mBJ gives the point defect V$_\text{Sc}^{×}$ in ordered Sc$_{0.5}$Al$_{0.5}$N (space group R$\bar{3}$m) (simulation box of 28 atoms) a total spin magnetic moment of the cell of 2.926 μ_B and a maximum local spin moment of 0.341 μ_B.
LAK gives N substituting for O in alpha-quartz SiO2 (space group P3221) (1 in 18) a total spin magnetic moment of the cell of 1 μ_B and a maximum local spin moment of 0.592 μ_B.
PBE+D3(BJ) predicts that the point defect V$_\text{As}^{×}$ (site 4 of 6) in GaB$_5$As$_6$ (space group Cm) (simulation box of 36 atoms) has a total spin magnetic moment of the cell of 1 μ_B and a maximum local spin moment of 0.722 μ_B.
PBE+D4 predicts that the point defect Mg$_\text{Al}$ (site 2 of 4) in kyanite (Al$_2$SiO$_5$) (substitution level 1/8) (remark: doubtful: the moment doesn't fit the electron count, so bands are partly filled on this k-mesh) has a total spin magnetic moment of the cell of 0.816 μ_B and a maximum local spin moment of 0.128 μ_B.
DFT-PBE predicts that the point defect N$_\text{O}$ (site 2 of 4) in ordered Cd$_{0.5}$Zn$_{0.5}$WO$_4$ (space group P2) (12.5% N doping) has a total spin magnetic moment of the cell of 1 μ_B.
hybrid DFT (HSE06) gives the point defect Nb$_\text{W}$ in a sheet of tungsten(IV) selenide (14.3% Nb doping) (remark: doubtful: the k-mesh, or the interpolation on it, may be too coarse) a total spin magnetic moment of the cell of 1 μ_B and a maximum local spin moment of 0.250 μ_B.
PBE+D3 gives the point defect V$_\text{Ca}^{×}$ in ordered RbCaAs$_{0.5}$Sb$_{0.5}$ (space group P4mm) (biaxially strained by +1.5% in the (001) plane, cell of 24 atoms) a total spin magnetic moment of the cell of 2 μ_B and a maximum local spin moment of 0.435 μ_B.
hybrid DFT (HSE06) gives a V_{Ti}⁰ center in TiAlO3 (space group R3c) (40 atoms per supercell) a total spin magnetic moment of the cell of 4 μ_B and a maximum local spin moment of 0.632 μ_B.
DFT (r2SCAN) predicts that the point defect Mn$_\text{Cd}$ in B1 cadmium(II) sulfide (substitution level 1/16) has a total spin magnetic moment of the cell of 5.001 μ_B and a maximum local spin moment of 4.458 μ_B.
DFT-PBE predicts that the point defect Cu$_\text{i}^{×}$ in ordered Hf$_{0.5}$Zr$_{0.5}$NI (space group R3m) (simulation box of 24 atoms) (remark: doubtful: the moment doesn't fit the electron count, so bands are partly filled on this k-mesh) has a total spin magnetic moment of the cell of 0.553 μ_B and a maximum local spin moment of 0.054 μ_B.
DFT-PBE gives the point defect Zn$_\text{Al}$ in ordered InGa$_{0.5}$Al$_{0.5}$O$_3$ (space group R3) (substitution level 1/4) (remark: doubtful) a total spin magnetic moment of the cell of 1 μ_B.
DFT (r2SCAN) gives Y substituting for Hf in HfZrO4 (space group Pban) (1 in 4) a total spin magnetic moment of the cell of 1 μ_B and a maximum local spin moment of 0.072 μ_B.